First-principles data

DFT-PBEsol predicts that Zr2VRu3Si3 (space group Amm2) (+2% biaxial strain in (001), no Poisson relaxation) has a mean distance to the nearest neighbour of 2.536 Å, a shortest distance from V to its first shell of neighbours of 2.606 Å and a longest distance from V to its first shell of neighbours of 3.056 Å.

DFT-PBE gives V2O5 (space group C2/c) (at the lattice parameters of Nb2O5) a mean distance to the nearest neighbour of 1.671 Å and a mean distance from the V site to its 6 nearest neighbours of 2.113 Å.

DFT-PBEsol predicts that AlTaO4 (space group C2/m) (-3% biaxial strain in the (001) plane, other dimensions held) has a mean distance to the nearest neighbour of 1.827 Å, a shortest distance from Ta to its first shell of neighbours of 1.805 Å and a longest distance from Ta to its first shell of neighbours of 2.255 Å.

DFT-PBEsol predicts that Hf3ZrCN3 (space group Pm) (+2.4% uniaxial strain along [100], other dimensions held) has a mean distance to the nearest neighbour of 2.275 Å, a shortest distance from C to its first shell of neighbours of 2.266 Å and a longest distance from C to its first shell of neighbours of 2.289 Å.

DFT-PBE gives BaTiSe3 (space group Pm) (at the lattice parameters of BaTiS3) a mean distance to the nearest neighbour of 2.564 Å and a mean distance from the Se site to its first shell of neighbours of 2.390 Å.

DFT (LDA) gives Pd2Si (space group P6_3/mmc) (at the lattice parameters of Ni2Si) a mean distance to the nearest neighbour of 2.291 Å and a mean distance from the Pd site to its first shell of neighbours of 2.478 Å.

DFT-PBE predicts that L21 LaAg2In (+2.25% biaxial strain in (110), no Poisson relaxation) has a mean distance to the nearest neighbour of 3.153 Å, a shortest distance from La to its first shell of neighbours of 3.184 Å and a longest distance from La to its first shell of neighbours of 3.189 Å.

DFT-PBEsol predicts that ZrTiO4 (space group Pc) (+5.4% shear, axes [001] and [010]) has a mean distance to the nearest neighbour of 1.909 Å, a shortest distance from Ti to its first shell of neighbours of 1.828 Å and a longest distance from Ti to its first shell of neighbours of 2.124 Å.

DFT-PBE predicts that Ga3N2As (space group Imm2) (+2.25% shear strain between [100] and [010]) has a mean distance to the nearest neighbour of 2.061 Å, a shortest distance from As to its first shell of neighbours of 2.380 Å and a longest distance from As to its first shell of neighbours of 2.430 Å.

DFT-PBEsol gives Hf3Zr2CN4 (space group R3m) (+2% biaxial strain in the (10-10) plane, other dimensions held) a mean distance to the nearest neighbour of 2.271 Å, a shortest distance from Hf to its first shell of neighbours of 2.240 Å and a longest distance from Hf to its first shell of neighbours of 2.346 Å.

DFT-PBE predicts that RuNbO4 (space group Cmmm) (+4.5% shear, axes [100] and [001]) has a mean distance to the nearest neighbour of 2.011 Å, a shortest distance from Nb to its first shell of neighbours of 2.007 Å and a longest distance from Nb to its first shell of neighbours of 2.017 Å.

DFT-PBE gives AuAgHg2 (space group Fm-3m) (at the lattice parameters of AuAgGa2) a mean distance to the nearest neighbour of 2.866 Å and a mean distance from the Hg site to its 8 nearest neighbours of 2.866 Å.

DFT-r2SCAN gives GeSiO4 (space group I-4) (+2.4% biaxial strain in (110), no Poisson relaxation) a mean distance to the nearest neighbour of 1.643 Å, a shortest distance from Si to its first shell of neighbours of 1.623 Å and a longest distance from Si to its first shell of neighbours of 1.624 Å.

DFT-r2SCAN gives a sheet of MoSSe (+1.5% biaxial strain in its plane) a mean distance to the nearest neighbour of 2.456 Å, a height between the outermost atoms of 3.308 Å, a shortest distance from Se to its first shell of neighbours of 2.538 Å and a longest distance from Se to its first shell of neighbours of 2.548 Å.

DFT-PBE gives CuP2 (space group P21/c) (+0.75% shear strain between [010] and [001]) a mean distance to the nearest neighbour of 2.229 Å, a shortest distance from P to its first shell of neighbours of 2.207 Å and a longest distance from P to its first shell of neighbours of 2.496 Å.

Experimentally, PbZrO3 (Pm-3m) has a = 4.161 Å (cubic perovskite, 520 K). DFT-PBE gives cubic PbZrO3 (space group Pm-3m) a mean distance to the nearest neighbour of 2.266 Å, a lattice constant a of 4.185 Å and a mean distance from the Zr site to its 6 nearest neighbours of 2.093 Å.

DFT-PBEsol predicts that ZrZn3 (space group C2/m) (at the lattice parameters of ZrAl3) has a mean distance to the nearest neighbour of 2.761 Å and a mean distance from the Zn site to its 12 nearest neighbours of 2.900 Å.

DFT-PBEsol predicts that Cd2Zn2S3Se (space group P3m1) (+1.5% strain along [0001], no Poisson relaxation) has a mean distance to the nearest neighbour of 2.430 Å, a shortest distance from Se to its first shell of neighbours of 2.454 Å and a longest distance from Se to its first shell of neighbours of 2.464 Å.

DFT-r2SCAN gives Nb2Ti3W3N8 (space group P3m1) (+3% biaxial strain in (0001), no Poisson relaxation) a mean distance to the nearest neighbour of 2.195 Å, a shortest distance from W to its first shell of neighbours of 2.164 Å and a longest distance from W to its first shell of neighbours of 2.221 Å.

DFT-PBE predicts that Nb5C2N3 (space group R-3m) (+1% biaxial strain in (10-10), no Poisson relaxation) has a mean distance to the nearest neighbour of 2.212 Å, a shortest distance from C to its first shell of neighbours of 2.191 Å and a longest distance from C to its first shell of neighbours of 2.201 Å.

DFT-PBE gives Ta2NbC3 (space group Immm) (+3.6% shear strain between [100] and [010]) a mean distance to the nearest neighbour of 2.234 Å, a shortest distance from Ta to its first shell of neighbours of 2.231 Å and a longest distance from Ta to its first shell of neighbours of 2.241 Å.

DFT-PBE gives Ga7P2As5 (space group R3m) (at the lattice parameters of In7P2As5) a mean distance to the nearest neighbour of 2.625 Å and a mean distance from the Ga site to its 4 nearest neighbours of 2.652 Å.

DFT-PBEsol gives fluorite-type CoSi2 (space group Fm-3m) (+2% biaxial strain in (001), no Poisson relaxation) a mean distance to the nearest neighbour of 2.331 Å, a shortest distance from Si to its first shell of neighbours of 2.331 Å and a longest distance from Si to its first shell of neighbours of 2.331 Å.

DFT-r2SCAN predicts that HfMo3N4 (space group P2/m) (+4.5% shear, axes [001] and [010]) has a mean distance to the nearest neighbour of 2.158 Å, a shortest distance from Mo to its first shell of neighbours of 2.154 Å and a longest distance from Mo to its first shell of neighbours of 2.257 Å.